{"formula": "Si", "sg": "No. 227", "case": "Ga_Si at a Lomer edge dislocation, Burgers vector 1/2⟨110⟩, line along ⟨110⟩, glide plane (001), core structure: 5/7 ring, one defect per 15.4 Å of line", "xc": "HSE06 on r²SCAN geometries", "remark": "the same calculation in r2SCAN missed its lab check; the crystal between the cell's cores is strongly sheared", "Eb to the dislocation (Eb > 0 attractive), EF − E_VBM = 0.23 eV [eV]": 0.84, "Eb to the dislocation (Eb > 0 attractive), EF − E_VBM = 0.93 eV [eV]": 0.84}
{"formula": "SiC", "sg": "No. 186", "case": "interstitial H at the core of the basal 90° Shockley partial dislocation with Si core atoms, 4H polytype, Burgers vector 1/3⟨1-100⟩, line along ⟨11-20⟩, glide plane (0001), core structure: glide set, with the single-period reconstruction, one defect per 12.3 Å of line", "xc": "HSE06 on r²SCAN geometries", "remark": "the same calculation in r2SCAN missed its lab check in Si; the clean core has a lower form, which was corrected for", "Eb to the dislocation (Eb > 0 attractive), EF − E_VBM = 0.76 eV [eV]": 1.42, "Eb to the dislocation (Eb > 0 attractive), EF − E_VBM = 2.61 eV [eV]": 1.14}